DFT results

Ga in a void of the film (site 1, with 1 Ti, 2 Ge and 2 Si as neighbours) at a contact of amorphous Ti0.50(Si,Ge)0.50 on Si0.5Ge0.5, sample 12
functional: r2SCAN (VASP, relaxed)
E<sub>seg</sub> relative to the bulk: 0.155 eV
shift in the Schottky barrier for electrons: -0.163 eV
V<sub>doped</sub> − V<sub>undoped</sub>: 5.22 Å^3

sample 10 of silicon contacted by amorphous Ti<sub>0.50</sub>Si<sub>0.50</sub> with the Si atom at site 3 of plane 1 (adjacent to 2 Ti and 3 Si) replaced by Al
functional: r2SCAN (VASP, relaxed)
E<sub>seg</sub> relative to the bulk: -1.04 eV
shift in the Schottky barrier for electrons: 0.155 eV
V<sub>doped</sub> − V<sub>undoped</sub>: 3.71 Å^3

Al-for-Ge substitution at plane 3, site 3 (3 Ge + 1 Si coordination) in a-Ti<sub>0.33</sub>(Si,Ge)0.67-on-Si<sub>0.5</sub>Ge<sub>0.5</sub> contact sample 4
functional: PET-MAD (a learned potential, unrelaxed)
E<sub>seg</sub> relative to the bulk: -0.496 eV

substitutional Sn on Si site 7 (7 Ti and 1 Si neighbors) in the film of the amorphous Ti<sub>0.50</sub>Si<sub>0.50</sub>/Si contact (sample 15)
functional: PET-MAD (a learned potential, unrelaxed)
E<sub>seg</sub> relative to the bulk: -0.338 eV

S for Ge in plane 3 (site 3, with 1 Ti, 1 Ge and 2 Si as neighbours) at a contact of amorphous Ti0.62(Si,Ge)0.38 on Si0.5Ge0.5, sample 3
functional: r2SCAN (VASP, relaxed)
E<sub>seg</sub> relative to the bulk: -2.13 eV
shift in the Schottky barrier for electrons: -0.438 eV
V<sub>doped</sub> − V<sub>undoped</sub>: -2.65 Å^3

substitutional B on Si site 8 (8 Ti and 1 Si neighbors) in the film of the amorphous Ti<sub>0.50</sub>Si<sub>0.50</sub>/Si contact (sample 7)
functional: PET-MAD (a learned potential, unrelaxed)
E<sub>seg</sub> relative to the bulk: -0.392 eV

As for Ge in plane 2 (site 4, with 1 Ge and 3 Si as neighbours) at a contact of amorphous Ti0.50(Si,Ge)0.50 on Si0.5Ge0.5, sample 11
functional: PET-MAD (a learned potential, unrelaxed)
E<sub>seg</sub> relative to the bulk: -0.209 eV

Sb_Si in the film at the a-Ti<sub>0.33</sub>(Si,Ge)0.67/Si<sub>0.5</sub>Ge<sub>0.5</sub> interface (sample 4, site 7, neighbors: 4 Ti, 2 Ge, 2 Si)
functional: r2SCAN (VASP, relaxed)
E<sub>seg</sub> relative to the bulk: -0.718 eV
shift in the Schottky barrier for electrons: -0.0221 eV
V<sub>doped</sub> − V<sub>undoped</sub>: 6.79 Å^3

Sb at film void site 1 (neighbors Ti ×1, Si ×8) in a-Ti<sub>0.50</sub>Si<sub>0.50</sub>/Si contact stack sample #25
functional: r2SCAN (VASP, relaxed, spin orbit: False)
E<sub>seg</sub> relative to the bulk: -0.761 eV
shift in the Schottky barrier for electrons: 0.0752 eV
V<sub>doped</sub> − V<sub>undoped</sub>: 9.76 Å^3

P for Si in plane 3 (site 4, with 4 Si as neighbours) at a contact of amorphous Ti0.50Si0.50 on Si, sample 14
functional: PET-MAD (a learned potential, unrelaxed)
E<sub>seg</sub> relative to the bulk: -0.254 eV

Ga for Si in plane 3 (site 1, with 4 Si as neighbours) at a contact of amorphous Ti0.50Si0.50 on Si, sample 7
functional: r2SCAN (VASP, relaxed)
E<sub>seg</sub> relative to the bulk: -0.808 eV
shift in the Schottky barrier for electrons: 0.419 eV
V<sub>doped</sub> − V<sub>undoped</sub>: 1.32 Å^3

substitutional selenium dopant at the amorphous-Ti<sub>0.50</sub>Si<sub>0.50</sub>-on-Si contact (wide sample 1, atomic layer 2, Si site 1, neighbouring atoms: 1 Ti and 4 Si)
functional: PET-MAD (a learned potential, unrelaxed)
E<sub>seg</sub> relative to the bulk: -0.407 eV